DFT results

ordered W₀.₅Mo₀.₅ (space group No. 65), +2% biaxial strain in the (001) plane, other dimensions held
functional: LDA
total energy per atom referenced to zero strain: 26.23 meV/atom
mean in-plane stress (negative in compression): 13.07 GPa

perovskite MgGeO₃, +3% uniaxial strain along [001]
functional: PBEsol
total energy per atom referenced to zero strain: 6.996 meV/atom
uniaxial tensile stress (negative in compression): 8.298 GPa

Sc₅InN₆ (space group No. 12), -1% biaxial strain in the (100) plane
functional: WC
total energy per atom referenced to zero strain: 3.291 meV/atom
mean in-plane stress (negative in compression): -4.651 GPa

Pb₃S₂Se (space group No. 164), +0.75% uniaxial strain along [11-20]
functional: MACE-MPA-0 (machine-learned potential)
total energy per atom referenced to zero strain: 0.237 meV/atom
uniaxial tensile stress (negative in compression): 0.360 GPa

ordered W₀.₅Mo₀.₅Se₂ (space group No. 187), -1.2% biaxial strain in the (0001) plane
functional: GFN1-xTB (tight binding)
total energy per atom referenced to zero strain: 3.064 meV/atom
mean in-plane stress (negative in compression): -2.168 GPa

ZrPCl (space group No. 156), +0.8% biaxial strain in the (0001) plane
functional: PET-OMat-S+D3(BJ) (machine-learned potential)
total energy per atom referenced to zero strain: 1.282 meV/atom
mean in-plane stress (negative in compression): 1.059 GPa

La₂YLuO₆ (space group No. 6), -2.4% uniaxial strain along [010]
functional: SevenNet-0 (machine-learned potential)
total energy per atom referenced to zero strain: 1.712 meV/atom
uniaxial tensile stress (negative in compression): -1.176 GPa

Li₆AsO₅Cl (space group No. 216), +2.25% biaxial strain in the (001) plane
functional: SevenNet-l3i5 (machine-learned potential)
total energy per atom referenced to zero strain: 3.342 meV/atom
mean in-plane stress (negative in compression): 1.966 GPa

TaWC₂ (space group No. 166), -3% biaxial strain in the (10-10) plane
functional: PET-MAD-S 1.6 (machine-learned potential)
total energy per atom referenced to zero strain: 28.16 meV/atom
mean in-plane stress (negative in compression): -15.22 GPa

Sb₄S₃SeTe₂, isolated sheet, -2.4% uniaxial strain in its plane, at right angles to a shortest lattice vector
functional: PBEsol
total energy per atom referenced to zero strain: 3.135 meV/atom
uniaxial membrane stress (negative in compression): -1.484 N/m

Ga₃AsSb₂ (space group No. 156), +1% biaxial strain in the (0001) plane
functional: PBE+D3
total energy per atom referenced to zero strain: 1.785 meV/atom
mean in-plane stress (negative in compression): 1.092 GPa

ordered Mg₀.₂₅Zn₀.₇₅O (space group No. 156), +2% uniaxial strain along [0001]
functional: PBEsol
total energy per atom referenced to zero strain: 1.907 meV/atom
uniaxial tensile stress (negative in compression): 2.795 GPa

MgZn₅O₆ (space group No. 8), +3.6% uniaxial strain along [001], other dimensions held
functional: MACE-MPA-0 (machine-learned potential)
total energy per atom referenced to zero strain: 8.476 meV/atom
uniaxial tensile stress (negative in compression): 5.963 GPa

Ta₄Co₇Cu (space group No. 12), +0.5% biaxial strain in the (100) plane
functional: MACE-MPA-0 (machine-learned potential)
total energy per atom referenced to zero strain: 0.707 meV/atom
mean in-plane stress (negative in compression): 1.754 GPa

NiAl₂ (space group No. 164), -2.4% uniaxial strain along [0001], other dimensions held
functional: PET-MAD-S 1.6 (machine-learned potential)
total energy per atom referenced to zero strain: 7.692 meV/atom
uniaxial tensile stress (negative in compression): -7.768 GPa

TiReGe (space group P-62m), +2% uniaxial strain along [11-20]
functional: PBE
total energy per atom referenced to zero strain: 4.499 meV/atom
uniaxial tensile stress (negative in compression): 4.718 GPa

InGa3S4 (space group P3m1), +1.5% uniaxial strain along [1-100]
functional: LDA
total energy per atom referenced to zero strain: 1.420 meV/atom
uniaxial tensile stress (negative in compression): 1.399 GPa

InBN₂ (space group No. 8), +1% uniaxial strain along [010]
functional: PBEsol
total energy per atom referenced to zero strain: 1.602 meV/atom
uniaxial tensile stress (negative in compression): 4.752 GPa

PtCu₄ (space group No. 71), +0.8% biaxial strain in the (001) plane
functional: MACE-MPA-0 (machine-learned potential)
total energy per atom referenced to zero strain: 1.154 meV/atom
mean in-plane stress (negative in compression): 1.791 GPa

β-Ge₃N₄, +2.25% uniaxial strain along [1-100]
functional: LDA
total energy per atom referenced to zero strain: 3.912 meV/atom
uniaxial tensile stress (negative in compression): 4.734 GPa

MnN2O6 (space group Pa-3), +2% uniaxial strain along [111], other dimensions held
functional: PET-OMat-S (machine-learned potential)
total energy per atom referenced to zero strain: 0.916 meV/atom
uniaxial tensile stress (negative in compression): 1.100 GPa

BaCaF4 (space group P4/mmm), +3% biaxial strain in the (001) plane, other dimensions held
functional: r2SCAN
total energy per atom referenced to zero strain: 11.79 meV/atom
mean in-plane stress (negative in compression): 4.184 GPa

ordered Mg₀.₅Zn₀.₅O (space group No. 12), -1.2% uniaxial strain along [100]
functional: MACE-MPA-0 (machine-learned potential)
total energy per atom referenced to zero strain: 1.121 meV/atom
uniaxial tensile stress (negative in compression): -3.018 GPa

TiSiO₄ (space group No. 51), +0.75% biaxial strain in the (001) plane
functional: vdW-DF-cx
total energy per atom referenced to zero strain: 0.531 meV/atom
mean in-plane stress (negative in compression): 0.614 GPa